First-principles data

HSEsol predicts that ScSbTe (#62) has a calculated min. direct gap of 0.811 eV. r2SCAN meta-GGA predicts that Cu at the Pt position (Cu_Pt) in PtSbTe (#198) (1 out of 8) has a substitution energy E_sub of 1.01 eV. HSE06 hybrid DFT gives As at the Si position (As_Si) (site 4 of 5) in ordered Ge0.2Si0.8 (#119) (x_As = 12.5%) a calculated widest band gap in the vicinity of the Fermi level of 0.815 eV and a calculated energy gap between occupied and unoccupied states of 0.000 eV. Experiment gives Ge0.2Si0.8 (alloy, amorphous) an optical gap of 1.62 eV (film, hydrogenated (a-Si1-xGex:H), glow discharge). r²SCAN+SOC gives Pb at the vanadium position (Pb_V) in A15 V3Ni (1 out of 24) a density of states within about 0.4 eV of the Fermi energy of 1.168 states/eV per atom. HSE06 hybrid DFT predicts that a (10-10)-oriented surface of Mg2RhSi (#194) (3.6 Å slab) has a calculated band gap of 0.00 eV. DFT (PBEsol) gives Cs8AgAu3Bi4 (C2/m) a direction-averaged hole mass m_h (harmonic mean) of 1.242 m₀ and an alloy formation enthalpy from the Cmcm parent compounds Cs2AuBi and Cs2AgBi of 0.644 meV atom⁻¹. r2SCAN meta-GGA predicts that neutral Mg on the Pd site (Mg_Pd) (site 3 of 4) in Ca3MgPd8 (#8) (supercell size: 36 atoms, reference: pure elements) has a defect formation energy of -0.12 eV. DFT (PBEsol) gives a (10-10)-oriented surface of MgPtSn (#189) (17.2 Å slab) an electron work function of 4.49 eV. r2SCAN meta-GGA predicts that ordered Ba0.5Sr0.5SnO2 (#25) has an E_form of -2.14 eV/atom. AM05 gives a (100)-oriented surface of Sr4BiTe2Br (#139) (9.9 Å slab) an ionization potential (IP) of 3.12 eV. DFT (PBEsol) predicts that a (010)-oriented surface of PdCo3SiGe3 (#8) (7.1 Å slab) has an E_surf of 1.54 J m⁻². HSE06 hybrid DFT predicts that neutral Ag on the Pt site (Ag_Pt) in LaPt2Ag3 (#191) (periodic cell with 36 atoms) has a density of states within about 0.4 eV of the Fermi energy of 0.326 states/eV per atom. DFT (PBEsol) predicts that Sc2RhGeSi (#12) has a density of states within about 0.2 eV of the Fermi energy of 0.554 states/eV per atom, a Voigt–Reuss–Hill shear modulus of 72.87 GPa, a Young's modulus (Voigt–Reuss–Hill average) of 183.3 GPa, an isotropic Poisson ratio (VRH) of 0.258, a longitudinal sound velocity v_l (polycrystalline) of 6.237 km/s and a polycrystalline transverse sound velocity of 3.564 km/s. r2SCAN meta-GGA gives Fr2TlAlF6 (Fm-3m) (remark: doubtful) a direction-averaged hole mass m_h (harmonic mean) of 3.929 m₀. DFT-LDA predicts that Sr2AgCu3P4 (#115) has a density of states within about 0.4 eV of the Fermi energy of 0.349 states/eV per atom. r²SCAN-L gives CrIr5 (P-62m) (remark: doubtful: it includes the strain energy of another functional's geometry) an E_form of -0.06 eV/atom. HSE06 hybrid DFT predicts that a neutral missing Ru atom (V_Ru) (14-fold site) in Ru3PtGa4 (#166) (supercell size: 32 atoms, reference: pure elements) (remark: doubtful: it includes the strain energy of another functional's geometry) has a defect formation energy of 1.25 eV. HSE06 hybrid DFT gives a (110)-oriented surface of IrCuO4 (#109) (4.4 Å slab) an electron work function of 7.62 eV. HSEsol gives a (10-10)-oriented film of Ti2Rh3Cu (~7 Å thick ({211} of the parent cubic lattice), outermost Cu replaced by Ag) a calculated band gap of 0.00 eV. r2SCAN meta-GGA predicts that a (001)-oriented surface of TiTa (#129) (12.9 Å slab) has an E_surf of 1.59 J m⁻². DFT (PBEsol) gives a (110)-oriented surface of ScZrZn2 (#123) (4.6 Å slab) a density of states within about 0.2 eV of the Fermi energy of 1.463 states/eV per atom. r2SCAN meta-GGA predicts that Au at the Pd position (Au_Pd) in TaPd (#129) (1 out of 16) has a substitution energy E_sub of 0.54 eV. MS-PBEl predicts that Ag substituting for Co (14-fold site) in RuCo2Ni2Al5 (Cm) (1 in 6) (remark: doubtful: it includes the strain energy of another functional's geometry) has a substitution energy E_sub of 1.42 eV. HISS gives a (100)-oriented surface of SrRuPF (#129) (4.0 Å slab) an ionization potential (IP) of 4.26 eV.